First-principles data

Ag₂Sc₃ (space group I4/mmm) | r2SCAN | number of 3d electrons per scandium atom in filled states 1.9 | centroid of the occupied Sc 3d PDOS (EF = 0) -1.35 eV | number of 4d electrons per silver atom in filled states 9.7 | centroid of the occupied Ag 4d PDOS (EF = 0) -5.34 eV
Na2Mg2(SO4)3 (space group C2/c) | r2SCAN | mean Bader atomic volume of sodium 8.6 Å^3 | mean Bader atomic volume of magnesium 4.7 Å^3 | mean Bader atomic volume of sulfur 3.4 Å^3 | mean Bader atomic volume of oxygen 16.2 Å^3